First-principles data

Q: What does HSE06 ΔSCF on r2SCAN+rVV10 geometries give for a surface Zn atom (bonded to 4 O; 1.3 Å below the adsorbate-free surface's top heavy atom; Zn-O 1.95 to 2.11 Å; one of 2 alike) beside the adsorbed product of the step O-H* + O-GaMe2* → (O)2GaMe* + CH4 (earlier: GaMe3 binds at O-H and loses Me as CH4) on hydroxyl-covered wurtzite-type ZnO(0001) bearing 5.6 bridge-bonded OH groups per square nanometer (surface coverage 0.92 nm⁻²) (remark: its lab check passed, but had no case like this; the slab has an unscreened polarization field; the slab's own field lowers the top's lines by roughly 0.2 eV against the substrate's; its calibration, in a metal, may not carry over; the product may have lower forms)?
A: The core-level Zn 2p3/2 binding energy (from the vacuum level of the adsorbate-free surface, calibrated to one measured line) is 1024.73 eV.